Relaxed structures from a DFT study of Si on C's site at the 30° Shockley partial in C (Fd-3m)

They can include metastable forms and reference structures, such as a clean host or a free molecule. Learned potentials proposed many of the starting structures, and made any amorphous part.

The defect in the dipole's cell (C575Si, charge +2), relaxed in r2SCAN:
576
Lattice="13.4648 -12.3769 0.6472 12.7765 12.3769 -0.4994 0 0 10.0687" pbc="T T T"
C 7.859 4.348 -0.156
C 7.86 5.906 -0.172
C 10.812 3.853 -0.058
C 16.619 4.387 -0.078
C 12.256 5.912 -0.055
C 16.608 5.918 -0.089
C 9.33 6.426 -0.108
C 13.71 6.423 -0.051
C 18.055 6.435 -0.13
C 9.346 7.982 -0.089
C 9.4 1.783 -0.025
C 13.772 1.804 0.009
C 10.847 2.31 -0.018
C 15.208 2.324 -0.014
C 15.178 3.865 -0.047
C 12.266 4.368 -0.046
C 13.72 7.965 -0.035
C 10.823 8.486 -0.04
C 15.17 8.472 -0.046
C 10.877 10.033 0.019
C 15.194 10.013 -0.007
C 12.34 10.546 0.038
C 8.114 -0.291 0.133
C 12.395 -0.259 0.084
C 9.506 0.238 0.076
C 8.14 -1.852 0.206
C 16.811 -1.786 0.181
C 18.379 -4.363 0.309
C 6.735 -3.939 0.311
C 6.733 -2.452 0.302
C 5.279 -4.425 0.373
C 19.853 -3.836 0.379
C 19.844 -2.246 0.383
C 3.851 -1.858 0.466
C 21.388 -1.762 0.61
C 3.886 -0.279 0.56
C 2.504 0.252 0.625
C 2.63 1.817 0.746
C 25.884 -0.26 0.767
C 24.466 0.271 0.805
C 4.128 2.316 0.805
C 21.51 -0.21 0.872
C 4.161 3.864 0.866
C 21.67 2.394 0.995
C 21.683 3.917 1.01
C 5.643 4.356 0.979
C 7.122 6.441 1.046
C 20.232 1.909 1.114
C 8.607 3.84 1.139
C 18.788 4.416 1.109
C 18.781 5.935 1.105
C 6.025 -0.435 1.201
C 7.181 1.745 1.155
C 15.945 1.818 1.246
C 8.637 2.293 1.188
C 17.373 2.35 1.202
C 13.001 3.857 1.222
C 17.348 3.886 1.169
C 10.069 4.364 1.179
C 14.447 4.373 1.212
C 10.063 5.914 1.168
C 14.436 5.912 1.202
C 11.527 6.424 1.199
C 15.884 6.425 1.183
C 11.541 7.971 1.218
C 15.888 7.958 1.193
C 13.003 8.48 1.234
C 14.572 -0.252 1.332
C 18.89 -0.198 1.316
C 11.655 0.253 1.333
C 16.003 0.272 1.305
C 11.591 1.797 1.265
C 13.034 2.315 1.256
C 13.043 10.026 1.28
C 14.496 10.538 1.279
C 11.754 -10.537 1.39
C 13.208 -10.026 1.389
C 13.241 -8.481 1.433
C 14.702 -7.974 1.449
C 13.232 -3.859 1.443
C 13.193 -2.315 1.41
C 10.285 -1.814 1.418
C 14.632 -1.799 1.403
C 10.224 -0.27 1.36
C 7.345 0.203 1.352
C 10.352 -7.956 1.472
C 10.354 -6.423 1.482
C 14.713 -6.428 1.468
C 11.801 -5.912 1.462
C 16.176 -5.92 1.498
C 11.787 -4.373 1.453
C 16.166 -4.369 1.487
C 8.886 -3.88 1.496
C 17.628 -3.85 1.528
C 8.858 -2.342 1.464
C 17.592 -2.299 1.482
C 6.008 -1.907 1.55
C 19.057 -1.751 1.529
C 20.215 0.437 1.464
C 19.118 -6.453 1.62
C 7.456 -5.933 1.559
C 7.449 -4.413 1.556
C 20.596 -4.366 1.685
C 4.557 -3.914 1.655
C 4.572 -2.39 1.671
C 22.08 -3.868 1.8
C 4.737 0.215 1.794
C 22.116 -2.318 1.863
C 23.62 -1.818 1.924
C 1.786 -0.268 1.865
C 0.367 0.261 1.903
C 23.742 -0.251 2.043
C 22.358 0.281 2.106
C 4.864 1.767 2.061
C 22.392 1.86 2.199
C 6.384 2.246 2.304
C 6.384 3.823 2.286
C 20.96 4.428 2.292
C 7.857 5.918 2.339
C 19.505 2.454 2.361
C 19.502 3.942 2.353
C 7.858 4.352 2.357
C 16.621 4.388 2.438
C 16.61 5.92 2.428
C 9.327 6.43 2.408
C 18.057 6.435 2.387
C 9.341 7.986 2.427
C 18.119 0.294 2.53
C 9.392 1.781 2.495
C 13.774 1.805 2.525
C 18.093 1.858 2.457
C 10.843 2.307 2.5
C 15.21 2.324 2.503
C 10.81 3.852 2.458
C 15.18 3.866 2.469
C 12.265 4.367 2.471
C 12.256 5.911 2.461
C 13.711 6.423 2.465
C 13.722 7.966 2.481
C 10.816 8.488 2.477
C 15.175 8.475 2.471
C 10.857 10.035 2.53
C 15.209 10.018 2.507
C 13.915 -10.547 2.635
C 12.4 -0.258 2.599
C 16.725 -0.237 2.586
C 9.467 0.239 2.607
C 13.833 0.26 2.58
C 12.329 10.547 2.552
C 11.05 -10.012 2.674
C 15.386 -10.035 2.657
C 11.072 -8.472 2.711
C 15.424 -8.49 2.709
C 12.522 -7.965 2.701
C 12.528 -6.424 2.717
C 13.982 -5.914 2.72
C 9.616 -4.384 2.743
C 13.969 -4.37 2.711
C 11.055 -3.864 2.711
C 15.422 -3.857 2.723
C 11.021 -2.323 2.678
C 15.381 -2.312 2.682
C 8.117 -1.834 2.728
C 12.455 -1.804 2.655
C 16.828 -1.787 2.688
C 8.023 -0.299 2.661
C 16.898 -7.989 2.757
C 8.183 -6.433 2.795
C 16.911 -6.435 2.775
C 9.628 -5.916 2.753
C 18.382 -5.926 2.841
C 18.38 -4.361 2.823
C 6.716 -3.897 2.832
C 6.7 -2.351 2.824
C 5.276 -4.416 2.891
C 19.856 -3.834 2.891
C 19.857 -2.261 2.865
C 3.886 -1.858 2.98
C 21.399 -1.777 3.11
C 3.991 -0.299 3.064
C 2.552 0.247 3.123
C 20.27 0.433 3.173
C 25.871 -0.26 3.293
C 21.583 -0.22 3.323
C 24.449 0.27 3.33
C 2.641 1.813 3.257
C 4.134 2.309 3.317
C 4.164 3.861 3.38
C 20.256 1.906 3.538
C 21.679 2.399 3.492
C 21.687 3.919 3.521
C 5.644 4.355 3.494
C 18.787 4.416 3.635
C 18.781 5.936 3.629
C 7.121 6.441 3.56
C 7.159 1.737 3.681
C 8.63 2.286 3.705
C 17.371 2.352 3.718
C 8.604 3.836 3.654
C 13.001 3.858 3.738
C 17.348 3.886 3.688
C 10.068 4.361 3.694
C 14.447 4.373 3.729
C 10.063 5.912 3.682
C 14.436 5.912 3.719
C 11.527 6.423 3.714
C 15.883 6.424 3.7
C 11.541 7.97 3.732
C 15.887 7.956 3.711
C 13.004 8.48 3.748
C 18.964 -0.197 3.754
C 11.659 0.253 3.842
C 15.995 0.271 3.827
C 11.592 1.798 3.78
C 15.943 1.818 3.766
C 13.034 2.315 3.772
C 13.044 10.026 3.79
C 14.499 10.538 3.789
C 11.748 -10.538 3.909
C 13.205 -10.026 3.908
C 13.193 -2.315 3.924
C 10.287 -1.814 3.93
C 14.631 -1.799 3.915
C 10.232 -0.269 3.867
C 14.568 -0.252 3.854
C 7.269 0.202 3.936
C 13.239 -8.481 3.951
C 10.353 -7.955 3.988
C 14.702 -7.974 3.966
C 10.355 -6.422 3.999
C 14.713 -6.427 3.985
C 11.801 -5.912 3.98
C 16.176 -5.918 4.015
C 11.787 -4.372 3.97
C 16.167 -4.367 4.002
C 8.886 -3.881 4.008
C 13.232 -3.859 3.96
C 17.631 -3.846 4.039
C 8.86 -2.343 3.976
C 17.597 -2.292 3.985
C 19.076 -1.741 3.995
C 19.118 -6.453 4.135
C 7.456 -5.933 4.069
C 7.449 -4.413 4.063
C 20.594 -4.364 4.201
C 4.553 -3.917 4.178
C 4.562 -2.397 4.207
C 5.983 -1.904 4.16
C 22.076 -3.866 4.321
C 22.11 -2.312 4.383
C 23.607 -1.814 4.443
C 1.797 -0.269 4.369
C 4.658 0.22 4.376
C 0.377 0.26 4.407
C 5.97 -0.432 4.524
C 23.694 -0.247 4.576
C 22.253 0.3 4.635
C 4.843 1.775 4.59
C 22.357 1.859 4.718
C 6.376 2.257 4.824
C 6.381 3.824 4.803
C 20.963 4.419 4.808
C 7.861 5.902 4.849
C 19.537 2.355 4.873
C 19.522 3.899 4.866
C 7.859 4.346 4.87
C 16.609 5.918 4.946
C 9.33 6.426 4.922
C 18.055 6.435 4.904
C 9.346 7.982 4.942
C 18.198 0.324 5.02
C 9.4 1.783 5.009
C 13.772 1.804 5.043
C 18.112 1.847 4.96
C 10.846 2.31 5.016
C 15.208 2.324 5.019
C 10.812 3.853 4.975
C 15.178 3.865 4.987
C 12.266 4.368 4.988
C 16.619 4.387 4.955
C 12.256 5.912 4.978
C 13.71 6.423 4.982
C 13.72 7.965 4.998
C 10.822 8.487 4.989
C 15.17 8.472 4.988
C 10.874 10.034 5.037
C 15.194 10.013 5.026
C 13.919 -10.548 5.148
C 12.395 -0.259 5.118
C 16.756 -0.235 5.083
C 9.506 0.238 5.111
C 13.827 0.259 5.097
C 12.339 10.546 5.061
C 11.037 -10.017 5.192
C 15.389 -10.037 5.171
C 11.066 -8.474 5.228
C 15.425 -8.492 5.224
C 12.52 -7.967 5.219
C 12.527 -6.424 5.234
C 13.982 -5.915 5.237
C 13.969 -4.37 5.227
C 11.054 -3.863 5.229
C 15.422 -3.856 5.237
C 11.02 -2.322 5.195
C 15.376 -2.309 5.189
C 8.14 -1.852 5.241
C 12.455 -1.804 5.172
C 16.816 -1.785 5.189
C 8.114 -0.29 5.167
C 16.899 -7.992 5.272
C 8.181 -6.432 5.312
C 16.91 -6.437 5.291
C 9.627 -5.916 5.27
C 9.614 -4.383 5.26
C 18.376 -4.363 5.338
C 6.735 -3.939 5.346
C 6.733 -2.452 5.337
C 19.83 -2.239 5.346
C 18.38 -5.929 5.357
C 5.279 -4.425 5.407
C 19.846 -3.835 5.404
C 3.851 -1.858 5.5
C 21.383 -1.762 5.637
C 3.886 -0.279 5.593
C 2.504 0.252 5.658
C 25.883 -0.26 5.797
C 24.464 0.27 5.834
C 2.629 1.816 5.779
C 4.128 2.315 5.839
C 21.506 -0.211 5.906
C 4.159 3.861 5.899
C 21.67 2.395 6.026
C 21.683 3.917 6.043
C 5.641 4.352 6.011
C 20.232 1.909 6.148
C 18.788 4.415 6.143
C 18.781 5.935 6.139
C 7.131 6.416 6.064
C 6.025 -0.435 6.235
C 7.181 1.745 6.189
C 8.637 2.293 6.221
C 17.374 2.348 6.232
C 8.607 3.84 6.171
C 17.349 3.884 6.201
C 10.07 4.363 6.212
C 14.448 4.372 6.246
C 10.064 5.913 6.2
C 14.436 5.912 6.237
C 11.527 6.424 6.232
C 15.884 6.425 6.217
C 15.888 7.958 6.227
C 18.864 -0.167 6.305
C 16.003 0.273 6.335
C 11.591 1.797 6.299
C 15.945 1.817 6.278
C 13.034 2.315 6.291
C 13.001 3.857 6.256
C 11.542 7.971 6.251
C 13.003 8.48 6.266
C 13.041 10.026 6.311
C 14.494 10.538 6.311
C 11.753 -10.537 6.421
C 13.208 -10.026 6.422
C 13.196 -2.315 6.441
C 14.637 -1.798 6.431
C 18.962 -1.677 6.416
C 10.225 -0.27 6.394
C 14.573 -0.252 6.364
C 7.345 0.203 6.386
C 11.656 0.253 6.367
C 13.241 -8.482 6.467
C 10.352 -7.956 6.506
C 14.702 -7.975 6.483
C 10.354 -6.423 6.516
C 14.712 -6.428 6.501
C 11.802 -5.912 6.497
C 16.175 -5.922 6.532
C 11.788 -4.372 6.487
C 16.166 -4.369 6.519
C 8.886 -3.88 6.531
C 13.234 -3.858 6.477
C 8.859 -2.342 6.499
C 17.56 -2.285 6.479
C 10.286 -1.814 6.453
C 20.211 0.434 6.488
C 7.456 -5.933 6.594
C 7.449 -4.413 6.59
C 17.627 -3.85 6.554
C 6.008 -1.907 6.584
C 19.116 -6.462 6.65
C 20.607 -4.415 6.708
C 4.556 -3.914 6.69
C 4.571 -2.39 6.705
C 22.091 -3.878 6.837
C 4.737 0.214 6.828
C 22.164 -2.314 6.895
C 23.642 -1.819 6.942
C 1.785 -0.269 6.898
C 0.366 0.26 6.935
C 23.748 -0.248 7.072
C 22.369 0.299 7.137
C 4.864 1.766 7.096
C 22.396 1.868 7.229
C 6.384 2.246 7.339
C 6.384 3.821 7.321
C 20.96 4.427 7.326
C 19.505 2.453 7.396
C 19.503 3.94 7.387
C 7.859 4.348 7.392
C 7.862 5.908 7.375
C 9.331 6.426 7.443
C 18.057 6.434 7.421
C 9.392 1.782 7.53
C 18.092 1.858 7.492
C 10.843 2.308 7.535
C 15.212 2.324 7.537
C 10.81 3.852 7.493
C 15.18 3.865 7.504
C 12.265 4.368 7.505
C 16.622 4.385 7.473
C 12.256 5.912 7.496
C 16.61 5.918 7.463
C 13.711 6.423 7.5
C 9.348 7.982 7.464
C 13.722 7.966 7.515
C 10.822 8.487 7.511
C 15.175 8.475 7.505
C 15.207 10.018 7.541
C 12.402 -0.258 7.634
C 16.722 -0.234 7.62
C 9.467 0.24 7.641
C 13.835 0.259 7.614
C 18.114 0.301 7.56
C 13.775 1.804 7.56
C 10.868 10.034 7.566
C 12.332 10.547 7.586
C 13.914 -10.548 7.669
C 11.053 -10.009 7.707
C 15.384 -10.037 7.691
C 11.073 -8.47 7.745
C 15.422 -8.494 7.743
C 12.523 -7.964 7.735
C 13.97 -4.37 7.745
C 11.056 -3.864 7.746
C 11.023 -2.322 7.712
C 15.383 -2.31 7.716
C 12.458 -1.804 7.689
C 16.823 -1.78 7.719
C 8.023 -0.299 7.695
C 16.893 -7.996 7.791
C 8.183 -6.433 7.829
C 12.529 -6.423 7.751
C 16.904 -6.448 7.809
C 9.629 -5.916 7.787
C 13.983 -5.914 7.755
C 9.616 -4.384 7.777
C 15.424 -3.856 7.757
C 8.117 -1.834 7.762
C 18.366 -5.949 7.875
C 5.276 -4.417 7.925
C 18.37 -4.4 7.86
C 19.862 -3.996 7.932
C 6.716 -3.897 7.867
C 6.699 -2.351 7.858
Si 19.897 -2.232 7.855
C 3.885 -1.858 8.015
C 3.99 -0.299 8.098
C 21.568 -1.718 8.194
C 2.551 0.246 8.158
C 20.277 0.427 8.216
C 25.873 -0.26 8.327
C 2.64 1.812 8.291
C 21.629 -0.187 8.368
C 24.454 0.27 8.365
C 4.133 2.308 8.352
C 4.162 3.858 8.415
C 21.681 2.4 8.527
C 5.643 4.351 8.53
C 20.256 1.905 8.574
C 21.687 3.92 8.556
C 7.13 6.421 8.611
C 7.159 1.738 8.716
C 8.63 2.287 8.741
C 8.604 3.837 8.691
C 17.348 3.885 8.725
C 10.069 4.361 8.73
C 18.788 4.415 8.67
C 10.063 5.911 8.719
C 18.781 5.935 8.664
C 11.527 6.423 8.75
C 15.883 6.424 8.734
C 15.886 7.956 8.746
C 18.947 -0.182 8.817
C 11.593 1.798 8.814
C 15.944 1.817 8.803
C 13.035 2.315 8.807
C 17.372 2.348 8.758
C 13.001 3.857 8.773
C 14.448 4.372 8.763
C 14.436 5.911 8.754
C 11.543 7.97 8.769
C 13.004 8.48 8.784
C 13.043 10.025 8.828
C 14.498 10.538 8.825
C 11.749 -10.536 8.944
C 13.206 -10.026 8.943
C 10.232 -0.268 8.901
C 14.57 -0.252 8.89
C 11.66 0.253 8.876
C 15.997 0.271 8.866
C 13.24 -8.481 8.985
C 10.354 -7.954 9.022
C 14.701 -7.975 9.001
C 10.355 -6.422 9.033
C 14.712 -6.428 9.02
C 11.802 -5.911 9.014
C 11.788 -4.372 9.004
C 16.167 -4.369 9.039
C 8.887 -3.881 9.042
C 13.233 -3.858 8.995
C 8.861 -2.343 9.01
C 13.195 -2.315 8.96
C 10.288 -1.814 8.964
C 14.635 -1.798 8.954
C 7.269 0.202 8.971
C 7.456 -5.934 9.104
C 16.175 -5.922 9.05
C 7.449 -4.414 9.097
C 17.63 -3.853 9.081
C 17.573 -2.287 9.052
C 19.117 -6.462 9.174
C 20.603 -4.402 9.249
C 4.552 -3.918 9.212
C 4.561 -2.397 9.241
C 5.982 -1.904 9.194
C 18.979 -1.697 9.184
C 22.088 -3.87 9.358
C 22.164 -2.304 9.444
C 1.797 -0.269 9.405
C 4.658 0.22 9.411
C 0.377 0.26 9.443
C 23.634 -1.816 9.501
C 5.969 -0.432 9.558
C 23.706 -0.244 9.618
C 4.843 1.775 9.625
C 22.271 0.317 9.676
C 22.363 1.866 9.757
C 6.381 3.824 9.841
C 20.963 4.419 9.843
C 6.377 2.257 9.86
C 19.537 2.354 9.911
C 19.522 3.899 9.901
C 18.111 1.847 10.011
C 16.758 -0.237 10.129
C 13.827 0.259 10.133
C 18.2 0.32 10.082
C 13.919 -10.548 10.183
C 11.04 -10.013 10.228
C 15.389 -10.037 10.206
C 11.02 -2.322 10.23
C 15.375 -2.309 10.24
C 12.455 -1.804 10.207
C 11.068 -8.473 10.264
C 15.426 -8.492 10.259
C 12.521 -7.966 10.254
C 16.899 -7.992 10.308
C 8.181 -6.433 10.346
C 12.528 -6.424 10.269
C 16.911 -6.437 10.327
C 9.627 -5.916 10.305
C 13.982 -5.915 10.272
C 9.614 -4.383 10.295
C 13.969 -4.37 10.263
C 11.054 -3.863 10.263
C 15.422 -3.857 10.276
C 18.381 -5.93 10.394
